Simulation summary

1. trigonal Ge3P4 [P31c, no. 159]: DFT (r2SCAN) (remark: doubtful) average ε_∞ 14.07, orientationally averaged refractive index in the long-wavelength limit 3.750
2. orthorhombic MoW2N6 [C222, no. 21]: DFT (PBEsol) (remark: doubtful) average ε_∞ 12.02, orientationally averaged refractive index in the long-wavelength limit 3.467
3. TlSbF6 [C2/m]: DFT (PBEsol) average ε_∞ 2.266, orientationally averaged refractive index in the long-wavelength limit 1.505
4. orthorhombic KTlS3 [Cmc21, no. 36], +3.38% shear strain between [001] and [010]: DFT (r2SCAN) (remark: doubtful) average ε_∞ 5.897, orientationally averaged refractive index in the long-wavelength limit 2.428